1. 8H-silicon carbide, interstitial H (H(i)): the study of a defect in DD-RSH-CAM (with r²SCAN's lattice and size correction) defect's acceptor level by DD-RSH-CAM, above the valence-band top 1.96 eV, defect's deepest level by DD-RSH-CAM, from the nearer band edge 0.93 eV, interstitial hydrogen's donor level below the conduction-band bottom, by DD-RSH-CAM 0.93 eV, formation energy of interstitial H⁺ at the valence-band top, from H2 gas, by DD-RSH-CAM 1.10 eV